DFT results

rev-vdW-DF2 predicts that SiCl3 in R-3, #148 ((0001)-plane biaxial strain: -2.4%) (remark: doubtful) has an orientationally averaged effective hole mass (harmonic average) of 2.291 m_0. DFT-PBEsol predicts that CaInAlSe4 in I-4, #82 ((100)-plane biaxial strain: +1%) (remark: doubtful) has an orientationally averaged effective hole mass (harmonic average) of 1.126 m_0. r2SCAN+D3(BJ) gives C6H6Se6 in P21/c (on the lattice of C6H6S6) an orientationally averaged effective hole mass (harmonic average) of 1.424 m_0. DFT-r2SCAN gives ordered CdSe0.5S0.5 in Pmc21, #26 an orientationally averaged effective hole mass (harmonic average) of 0.350 m_0 and a median photon energy of the optical transitions of 5.596 eV. rVV10 predicts that C7H6FN3O4S2 in P1, #1 ((001)-plane biaxial strain: +2.4%) (remark: doubtful) has an orientationally averaged effective hole mass (harmonic average) of 8.542 m_0. GLLB-SC predicts that ZrGeO4 in I41/a, #88 (-1.5% (001) biaxial strain, out-of-plane dimension fixed) (remark: doubtful) has an orientationally averaged effective hole mass (harmonic average) of 1.529 m_0. DFT-PBEsol gives Y2TaNbO8 in Pnc2 (at 12 GPa) (remark: doubtful) an orientationally averaged effective hole mass (harmonic average) of 3.509 m_0. DFT-r2SCAN predicts that MgCdZn5O7 in R3m has an orientationally averaged effective hole mass (harmonic average) of 0.786 m_0. TASK predicts that ordered Ga0.25Al0.75P0.75As0.25 in R3m, #160 (lattice parameters set to GaAl3P3Sb values) has an orientationally averaged effective hole mass (harmonic average) of 0.322 m_0. optB88-vdW predicts that C10H6Cl2N2S2 in P-1, #2 (pressurized to 4 GPa) has an orientationally averaged effective hole mass (harmonic average) of 3.432 m_0. DFT-r2SCAN predicts that Zr2Pt2GaBi in I-42d (+2% biaxial strain in the (110) plane, other dimensions held) has an orientationally averaged effective hole mass (harmonic average) of 0.410 m_0, an elastic strain energy of 15.73 meV atom⁻¹ and a ⟨σ∥⟩ (tension positive) of 5.601 GPa. DFT-r2SCAN predicts that Ba2BiAsO6 in R-3, #148 (lattice parameters set to Ba2BiSbO6 values) (remark: doubtful) has an orientationally averaged effective hole mass (harmonic average) of 0.860 m_0, a Hill shear modulus of 50.17 GPa, a Hill-averaged Young's modulus of 127.7 GPa, a second-order elastic constant C11 of 155.8 GPa and a second-order elastic constant C12 of 58.39 GPa.